Computed values

Compound; Case; Functional; Remark; net atomic charge on the attacked W (Bader) [e]; AIM charge on the departing oxygen atom [e]
WO3 (amorphous); reaction W-O + H2S → W-SH + H-O of one molecule with one W-O bond, at a representative 1.81 Å W–O bond, attacked W coordinated by 4 O, leaving O by 2 W, W–O–W angle 124°, before adsorption of the molecule; r2SCAN+rVV10; "a learned potential made the glass; its cells are open ones, with large voids"; 2.90; -1.08